rhombohedral GaGeSe [R3̄m, rhombohedral] was studied in the study of doping limits (r²SCAN+rVV10, against HSE06's band edges), where its n-type Fermi-level pinning position below the conduction band edge equals -0.23 eV and its E_F − E_V at the p-type doping limit equals -0.79 eV.

Within the study of doping limits (r²SCAN+rVV10, against HSE06's band edges), tetragonal ordered Mg₀.₂Hg₀.₈S [I4̄m2, tetragonal] is found to have an n-type Fermi-level pinning position below the conduction band edge of -0.61 eV, an E_F − E_V at the p-type doping limit of 0.14 eV and a lower of the n-type and p-type doping limits of -0.61 eV.

Within the study of doping limits (r²SCAN, against HSE06's band edges), Sr3(AsO4)2 [R-3m] is found to have an n-type Fermi-level pinning position below the conduction band edge of 1.47 eV and an E_F − E_V at the p-type doping limit of 1.58 eV.

Within the study of doping limits (r²SCAN+rVV10, against HSE06's band edges), chalcopyrite GaCuTe₂ is found to have an n-type Fermi-level pinning position below the conduction band edge of 0.76 eV, an E_F − E_V at the p-type doping limit of -0.41 eV and a lower of the n-type and p-type doping limits of -0.41 eV.

Within the study of doping limits (r²SCAN+rVV10, against HSE06's band edges), monoclinic Pr₃Si₂S₈Br [C2/c, monoclinic] is found to have an n-type Fermi-level pinning position below the conduction band edge of 0.67 eV and an E_F − E_V at the p-type doping limit of 0.60 eV.

orthorhombic SnTiO₄ [Cmmm, orthorhombic] was studied in the study of doping limits (r²SCAN, against HSE06's band edges), where its n-type Fermi-level pinning position below the conduction band edge equals -0.312 eV and its E_F − E_V at the p-type doping limit equals 1.11 eV.

tetragonal SnCdAg₂Te₄ [I4̄2m, tetragonal] was studied in the study of doping limits (r²SCAN+rVV10, against HSE06's band edges), where its n-type Fermi-level pinning position below the conduction band edge equals 0.123 eV and its E_F − E_V at the p-type doping limit equals 0.07 eV.

rhombohedral MgB₉N [R3̄m, rhombohedral] was studied in the study of doping limits (r²SCAN, against HSE06's band edges), where its n-type Fermi-level pinning position below the conduction band edge equals 0.04 eV and its E_F − E_V at the p-type doping limit equals -0.57 eV.